Simulation summary

a proton bound to N at the 180° domain wall on (10-10) in wurtzite AlN, the zigzag inversion boundary IDB*, charge +1, one defect per 185 Å² of wall; HSE06 on r2SCAN+rVV10 geometries (remark: not checked against measurements; uncorrected for its images' field, which can attract the wall); energy of attraction between the defect and the domain wall (negative if they repel): 0.541 eV; absolute energy difference between the two domains: 0.000 eV
Y in place of Zr paired with a vacancy of O at the 180° domain wall on (010) in polar orthorhombic (Pca21) ZrO2, with the tetragonal pattern reversed and the polar layers in register, which is locally Pbca, charge +1, defect at (0, 0, 0) and (0.25, -0.25, -0.25) of the non-polar parent's cell, 3-fold O site, one defect per 54 Å² of wall; r2SCAN+rVV10 (remark: not checked against measurements; the defect partly reverses its neighbours; the defect changes its form as the wall passes; a layer can be half reversed, so the wall's places are only nominal; uncorrected for its images' field, which can attract the wall); energy of attraction between the defect and the domain wall (negative if they repel): -0.061 eV
O in place of N at the 180° domain wall on (21-30) in wurtzite AlN, an IDB* with a kink every 2½ cells, whose step moves those kinks, at -2% biaxial strain across the polar axis, charge +1, one defect per 81 Å² of wall; HSE06 on r2SCAN+rVV10 geometries (remark: not checked against measurements; uncorrected for its images' field, which can attract the wall); energy of attraction between the defect and the domain wall (negative if they repel): 0.166 eV; absolute energy difference between the two domains: 0.000 eV
proton bonded to O at the 180° domain wall on (100) in polar orthorhombic (Pca2₁) HfO₂, with the tetragonal pattern reversed and the polar layers in register, charge +1, defect at (0.25, 0.75, 0.25) of the non-polar parent's cell, 3-fold O site, one defect per 51 Å² of wall; r2SCAN on r2SCAN+rVV10 geometries (remark: not checked against measurements; uncorrected for its images' field, which can attract the wall); energy of attraction between the defect and the domain wall (negative if they repel): 0.358 eV; absolute energy difference between the two domains: 0.003 eV
La_Hf–V_O pair at the 180° domain wall lying in the (010) plane of the polar o-phase (Pca2₁) of Hf₀.₅Zr₀.₅O₂, with the tetragonal pattern reversed and the polar layers in register, which is locally Pbca, cations ordered in planes that alternate along c, charge +1, defect at (0, 0, 0) and (0.25, -0.25, 0.25) of the non-polar parent's cell, 3-fold O site, one defect per 53 Å² of wall; r2SCAN+rVV10 (remark: not checked against measurements; the defect's form is only metastable; uncorrected for its images' field, which can attract the wall); energy of attraction between the defect and the domain wall (negative if they repel): 0.070 eV; absolute energy difference between the two domains: 0.001 eV
polar orthorhombic Pca2₁ HfO₂ with an O vacancy at the 180° domain wall on (100), DW type: tetragonal pattern conserved with no polar-layer offset, charge: 0, defect position in nonpolar parent cell: (0.25, 0.75, 0.25), site: 3-fold O, DW area per defect: 51 Å²; r2SCAN+rVV10 (remark: not checked against measurements; the fixed cell favours places midway through a step); energy of attraction between the defect and the domain wall (negative if they repel): 0.116 eV
Y_Hf–V_O pair at the 180° domain wall lying in the (100) plane of the polar o-phase (Pca2₁) of Hf₀.₅Zr₀.₅O₂, tetragonal pattern flipped across the wall, polar layers lined up, alternating cation planes stacked along c, complex in the +1 charge state occupying (0, 0, 0) and (-0.25, -0.25, 0.25) of the nonpolar parent structure, 3-coordinated oxygen site, one complex every 51 Å² of wall; r2SCAN+rVV10 (remark: not checked against measurements; the wall doesn't stay at some places; the wall slides freely from some places; the wall is held partway through a step, so it depends on the defects' spacing; uncorrected for its images' field, which can attract the wall); energy of attraction between the defect and the domain wall (negative if they repel): 1.080 eV
vacancy of O at the head-to-tail 90° domain wall on (101) in tetragonal PbTiO3, q = +2, defect site (0.5, 0.5, 0) in the nonpolar parent cell, 89 Å² of wall per defect; PBEsol on r2SCAN+rVV10 geometries (remark: not checked against measurements; the periodic cell distorts the wall's potential step; uncorrected for its images' field, which can attract the wall); energy of attraction between the defect and the domain wall (negative if they repel): 0.147 eV; absolute energy difference between the two domains: 0.265 eV
Al_Zr–V_O pair at the 180° domain wall lying in the (010) plane of the polar o-phase (Pca2₁) of ZrO₂, sign change of the tetragonal order parameter at a locally Pbca wall, polar sheets in register, charge +1 defect at (x, y, z) = (0, 0, 0) and (0.25, -0.25, -0.25) of the nonpolar parent cell, 3-fold O site, one such defect every 54 Å² of wall; r2SCAN on r2SCAN+rVV10 geometries (remark: not checked against measurements; the defect partly reverses its neighbours; uncorrected for its images' field, which can attract the wall); energy of attraction between the defect and the domain wall (negative if they repel): -0.005 eV; absolute energy difference between the two domains: 0.432 eV
N_O at the 180° (100) domain wall in tetragonal BaTiO₃, a and b constrained to SrTiO₃ substrate values, total defect charge q = -1, defect at x, y, z = (0.5, 0.5, 0) in the non-polar parent phase cell, one per 65 Å² of wall area; LDA on r2SCAN+rVV10 geometries (remark: not checked against measurements; uncorrected for its images' field, which can attract the wall); energy of attraction between the defect and the domain wall (negative if they repel): 0.010 eV; absolute energy difference between the two domains: 0.001 eV
Al in place of Hf at the 180° domain wall on (100) in polar orthorhombic (Pca21) HfO2, with the tetragonal pattern reversed and the polar layers in register, charge -1, defect at (0, 0, 0) of the non-polar parent's cell, one defect per 51 Å² of wall; r2SCAN+rVV10 (remark: not checked against measurements; the wall slides freely from some places; the wall is held partway through a step, so it depends on the defects' spacing; uncorrected for its images' field, which can attract the wall); energy of attraction between the defect and the domain wall (negative if they repel): 0.297 eV
a vacancy of O at the 180° domain wall on (010) in polar orthorhombic (Pca21) Hf0.5Zr0.5O2, with the tetragonal pattern reversed and the polar layers in register, which is locally Pbca, cations ordered in planes that alternate along c, charge +2, defect at (0.25, 0.75, 0.25) of the non-polar parent's cell, 3-fold O site, one defect per 53 Å² of wall; PBEsol on r2SCAN+rVV10 geometries (remark: not checked against measurements; uncorrected for its images' field, which can attract the wall); energy of attraction between the defect and the domain wall (negative if they repel): -0.002 eV; absolute energy difference between the two domains: 0.001 eV
Ta_Nb point defect in R3c LiNbO₃, located at the 180° domain wall with wall plane (11-20), Y wall, q = 0, defect at rhombohedral fractional coordinates (0.5, 0.5, 0.5) of the non-polar parent, wall area per defect 82 Å²; r2SCAN on r2SCAN+rVV10 geometries (remark: not checked against measurements); energy of attraction between the defect and the domain wall (negative if they repel): 0.046 eV; absolute energy difference between the two domains: 0.000 eV
B_Ga substitutional defect at the 180° DW on (21-30) in wz-GaN, kinked IDB*, kink spacing 2½ cells, migrating by kink motion, charge state 0, one defect per 87 Å² of wall; HSE06 on r2SCAN+rVV10 geometries (remark: not checked against measurements); energy of attraction between the defect and the domain wall (negative if they repel): 0.282 eV; absolute energy difference between the two domains: 0.000 eV
Sc substituting for Al paired with an N vacancy at the 180° domain wall on (10-10) in wurtzite AlN, zigzag inversion domain boundary IDB*, charge state +1, defect at fractional coordinates (0.333, 0.667, 0) and (0.333, 0.667, 0.5) of the non-polar parent cell, one defect per 93 Å² of wall; r2SCAN on r2SCAN+rVV10 geometries (remark: not checked against measurements; uncorrected for its images' field, which can attract the wall); energy of attraction between the defect and the domain wall (negative if they repel): 0.205 eV; absolute energy difference between the two domains: 0.217 eV
Si_Hf–V_O pair at the 180° domain wall lying in the (010) plane of the polar o-phase (Pca2₁) of Hf₀.₅Zr₀.₅O₂, with the tetragonal pattern reversed and the polar layers in register, which is locally Pbca, cations ordered in planes that alternate along c, charge 0, defect at (0, 0, 0) and (0.25, -0.25, -0.25) of the non-polar parent's cell, 3-fold O site, one defect per 53 Å² of wall; PBEsol on r2SCAN+rVV10 geometries (remark: not checked against measurements; the defect partly reverses its neighbours); energy of attraction between the defect and the domain wall (negative if they repel): -0.022 eV; absolute energy difference between the two domains: 0.050 eV
Ti in place of Hf at the 180° domain wall on (100) in polar orthorhombic (Pca21) HfO2, with the tetragonal pattern kept and the polar layers in register, charge 0, defect at (0, 0, 0) of the non-polar parent's cell, one defect per 51 Å² of wall; LDA on r2SCAN+rVV10 geometries (remark: not checked against measurements; the fixed cell favours places midway through a step); energy of attraction between the defect and the domain wall (negative if they repel): 0.139 eV
Ca_Al substitutional defect at the 180° DW on (21-30) in wz-AlN, kinked IDB*, kink spacing 2½ cells, migrating by kink motion, charge state -1, one defect per 82 Å² of wall; r2SCAN+rVV10 (remark: not checked against measurements; uncorrected for its images' field, which can attract the wall); energy of attraction between the defect and the domain wall (negative if they repel): 0.132 eV; absolute energy difference between the two domains: 0.000 eV
substitutional B–Sc pair on Al sites at the 180° (10-10) domain wall of wurtzite AlN, zigzag inversion domain boundary IDB*, charge state 0, defect at fractional coordinates (0.333, 0.667, 0) and (-0.667, -0.333, 0) of the non-polar parent cell, one defect per 93 Å² of wall; HSE06 on r2SCAN+rVV10 geometries (remark: not checked against measurements); energy of attraction between the defect and the domain wall (negative if they repel): 0.201 eV; absolute energy difference between the two domains: 0.000 eV
Si in place of Al at the 180° domain wall on (21-30) in wurtzite AlN, an IDB* with a kink every 2½ cells, whose step moves those kinks, at -2% biaxial strain across the polar axis, charge +1, one defect per 81 Å² of wall; r2SCAN on r2SCAN+rVV10 geometries (remark: not checked against measurements; uncorrected for its images' field, which can attract the wall); energy of attraction between the defect and the domain wall (negative if they repel): 0.104 eV; absolute energy difference between the two domains: 0.000 eV
C(O) substitutional point defect at the 180° domain wall with (010) wall plane in FE orthorhombic Pca2_1 Hf₀.₅Zr₀.₅O₂, with the tetragonal pattern reversed and the polar layers in register, which is locally Pbca, cations ordered in planes that alternate along c, charge -2, defect at (0.25, 0.75, 0.25) of the non-polar parent's cell, 3-fold O site, one defect per 53 Å² of wall; r2SCAN on r2SCAN+rVV10 geometries (remark: not checked against measurements; uncorrected for its images' field, which can attract the wall); energy of attraction between the defect and the domain wall (negative if they repel): 0.004 eV; absolute energy difference between the two domains: 0.000 eV
Be in place of Zn at the 180° domain wall on (21-30) in wurtzite ZnO, an IDB* with a kink every 2½ cells, whose step moves those kinks, charge 0, one defect per 89 Å² of wall; r2SCAN on r2SCAN+rVV10 geometries (remark: not checked against measurements); energy of attraction between the defect and the domain wall (negative if they repel): 0.095 eV; absolute energy difference between the two domains: 0.000 eV
Fe in place of Al at the 180° domain wall on (11-20) in wurtzite AlN, the armchair inversion boundary, charge 0, one defect per 107 Å² of wall; HSE06 on r2SCAN+rVV10 geometries (remark: not checked against measurements); energy of attraction between the defect and the domain wall (negative if they repel): 0.005 eV; absolute energy difference between the two domains: 0.000 eV
Nd_Li point defect in R3c LiNbO₃, located at the 180° domain wall with wall plane (11-20), Y wall, q = +2, defect at rhombohedral fractional coordinates (0.25, 0.25, 0.25) of the non-polar parent, wall area per defect 82 Å²; HSE06 on r2SCAN+rVV10 geometries (remark: not checked against measurements; uncorrected for its images' field, which can attract the wall); energy of attraction between the defect and the domain wall (negative if they repel): 0.058 eV; absolute energy difference between the two domains: 0.000 eV